otherwise H-covered Si(110), band of the rock of PH2 bonded to Si (one mode per cell) at the reacting site after the step PH3(g) → PH2* + H* (at two bonded surface atoms (bare Si and bare Si)), 1.3 nm² cell; r²SCAN+rVV10 (remark: the product may have lower forms); wave number (harmonic): 684 1/cm
α-cristobalite SiO2(101) with 4.9 single silanols per nm², band of the antisymmetric Si-O stretch of O bonded to two Si (mixed with the rock of CH3 bonded to N; one mode per cell) at the reacting site after the step O-H* + SiMe2(NMe2)2 → O-SiMe(NMe2)2* + CH4, 1.6 nm² cell; DFT (PBEsol) (remark: such values missed their lab check in r2SCAN+rVV10; the product may have lower forms); wave number (harmonic): 1093 1/cm